DFT results

According to HSE06 hybrid DFT, Vac_Se^{0} (next to 3 In and 1 Sn) in SnGeIn4Se8 (R3m, rhombohedral) (28-atom simulation cell) has a density of electronic states g(E) within roughly 0.4 eV on either side of the Fermi level of 0.029 states/eV per atom. According to DFT (PBEsol), Cd_Sn in Pd9Sn2Bi (P4/mmm, tetragonal) (25% Cd doping) (remark: doubtful: the average over energy may be far from the value at the Fermi level itself, and can even change the other way) has a density of electronic states g(E) within roughly 0.4 eV on either side of the Fermi level of 0.441 states/eV per atom. At the MS-PBEl level, Ba2ZnGa4Ge3 (P-4m2, tetragonal) shows a density of electronic states g(E) within roughly 0.4 eV on either side of the Fermi level of 0.301 states/eV per atom. According to DFT (PBEsol), Mn substituting for V in ZnVAlO4 (Imma) (1 in 4) has a density of electronic states g(E) within roughly 0.4 eV on either side of the Fermi level of 0.351 states/eV per atom, a spin polarization P close to the Fermi level of 95.44 %, a net spin magnetic moment per cell of 10 μ_B and a largest single-site spin moment (m_max) of 3.571 μ_B. At the optB86b-vdW level, CrPdAg2 (P4/mmm, tetragonal) shows a density of electronic states g(E) within roughly 0.4 eV on either side of the Fermi level of 0.647 states/eV per atom, a spin polarization P close to the Fermi level of 72.53 % and a largest single-site spin moment (m_max) of 3.726 μ_B. According to WC, Sn_i^{0} in SnSi5 (Cmc2_1, orthorhombic) (36-atom simulation cell) has a density of electronic states g(E) within roughly 0.4 eV on either side of the Fermi level of 0.200 states/eV per atom. According to rVV10, N_S in 1T-NbS2 (substituted fraction x = 1/18) has a density of electronic states g(E) within roughly 0.4 eV on either side of the Fermi level of 0.487 states/eV per atom. At the DFT (PBEsol) level, Vac_Sn^{0} (5-fold site) in Ba2SrPd4Sn3 (P-4m2, tetragonal) (30-atom simulation cell) shows a density of electronic states g(E) within roughly 0.4 eV on either side of the Fermi level of 0.607 states/eV per atom. According to r2SCAN meta-GGA, Na substituting for Nb (12-fold site) in Nb3B4 (C2/m) (1 in 15) has a density of electronic states g(E) within roughly 0.4 eV on either side of the Fermi level of 0.215 states/eV per atom. At the HSE06 hybrid DFT level, C_i^{0} in ScZr4Se8 (R-3m, rhombohedral) (26-atom simulation cell) shows a density of electronic states g(E) within roughly 0.4 eV on either side of the Fermi level of 0.236 states/eV per atom. According to rMS-RPBEl, a neutral Ga-on-Rh antisite (next to 4 Ga and 8 Rh) in CrRh6Ga (P4/mmm) (32-atom cell) has a density of electronic states g(E) within roughly 0.4 eV on either side of the Fermi level of 0.878 states/eV per atom, a spin polarization P close to the Fermi level of 15.88 %, a net spin magnetic moment per cell of 4.635 μ_B and a largest single-site spin moment (m_max) of 2.030 μ_B. According to r²SCAN+rVV10, Sb_Si in tau4-FeAl3Si2 (Pbcn, orthorhombic) (substituted fraction x = 1/8) has a density of electronic states g(E) within roughly 0.4 eV on either side of the Fermi level of 0.233 states/eV per atom. At the r2SCAN meta-GGA level, Ti3FeCoIr (I4/mmm) shows a density of electronic states g(E) within roughly 0.4 eV on either side of the Fermi level of 0.532 states/eV per atom, a spin polarization P close to the Fermi level of 47.92 % and a largest single-site spin moment (m_max) of 1.582 μ_B. At the HSE06 hybrid DFT level, Ba2Au4Ga3Sn (C222, orthorhombic) shows a density of electronic states g(E) within roughly 0.4 eV on either side of the Fermi level of 0.398 states/eV per atom. At the MS-PBEl level, Y_Mg^{0} (site 2 of 3) in CaMg5Y4 (P4/mmm, tetragonal) (40-atom simulation cell) shows a density of electronic states g(E) within roughly 0.4 eV on either side of the Fermi level of 0.985 states/eV per atom. According to r²SCAN+D3(BJ)-ATM, Vac_Ti^{0} (site 2 of 3) in Ti10Si7 (P-31m, trigonal) (34-atom simulation cell) has a density of electronic states g(E) within roughly 0.4 eV on either side of the Fermi level of 0.690 states/eV per atom. At the DFT (PBEsol) level, Pd_Ru (site 2 of 3) in Ru5NiAl6 (P4/mmm, tetragonal) (substituted fraction x = 1/20) shows a density of electronic states g(E) within roughly 0.4 eV on either side of the Fermi level of 0.608 states/eV per atom. At the DFT (PBEsol) level, a neutral Ag interstitial in Au3Ag (Cmmm) (32-atom cell) shows a density of electronic states g(E) within roughly 0.4 eV on either side of the Fermi level of 0.265 states/eV per atom. According to HSE06 hybrid DFT, Ge_Al (site 1 of 3) in Ru2Ni3PtAl6 (P4/mmm, tetragonal) (4.17% Ge doping) has a density of electronic states g(E) within roughly 0.4 eV on either side of the Fermi level of 0.241 states/eV per atom. At the MS-PBEl level, Sn_Al (8-fold site) in Ca3Ag2Al9 (C2/m, monoclinic) (substituted fraction x = 1/18) shows a density of electronic states g(E) within roughly 0.4 eV on either side of the Fermi level of 0.282 states/eV per atom. According to optB88-vdW, Cd_Zn (6-fold site) in ScZn2 (P6_3/mmc, hexagonal) (substituted fraction x = 1/24) has a density of electronic states g(E) within roughly 0.4 eV on either side of the Fermi level of 0.893 states/eV per atom. At the DFT-LDA level, Co10Ni3Pt3 (Imm2, orthorhombic) shows a density of electronic states g(E) within roughly 0.4 eV on either side of the Fermi level of 1.207 states/eV per atom, a spin polarization P close to the Fermi level of -57.34 % and a largest single-site spin moment (m_max) of 1.679 μ_B. At the r2SCAN meta-GGA level, Ag4Pd2InSb (Immm, orthorhombic) shows a density of electronic states g(E) within roughly 0.4 eV on either side of the Fermi level of 0.356 states/eV per atom. According to HISS, Sn_Zn (site 1 of 3) in Ca2Zn4InGa3 (C222, orthorhombic) (substituted fraction x = 1/12) has a density of electronic states g(E) within roughly 0.4 eV on either side of the Fermi level of 0.245 states/eV per atom.